Simulation summary

Task: estimate the optB88-vdW//rev-vdW-DF2 result for Cu(C₂H₅)(ads) → Cu(C₂H₄)(ads) + H(ads) on Al/Cu-terminated η2-CuAl(001) in the b < c < a axis setting (remark: this method puts whole depositions too far uphill).
Answer: reaction energy (each species adsorbed separately) 0.30 eV

Q: What does optB88-vdW//rev-vdW-DF2 give for the step SiF* + H* → HF* + Si* on the (111) facet of Pt (remark: not checked against measurements)?
A: The reaction energy (each species adsorbed separately) is 1.92 eV.